Calculations on Ba vacancy in BaMg(CO3)2 in R-3 with r2SCAN with HSE06 band edges (remark: further charges may be stable) yield a zero-phonon line (ZPL) for electron capture at q = -1 of 4.30 eV, an E_rel (e⁻ capture at q = -1) of 1.37 eV, a mean energy of the phonons coupled to electron capture by a center of charge -1 of 89 meV, a classical electron capture barrier for charge state -1 of 1.58 eV, an Eem (radiative e⁻ capture, initial charge -1) of 2.93 eV and an emission FWHM at 300 K for electron capture in charge state -1 of 0.85 eV.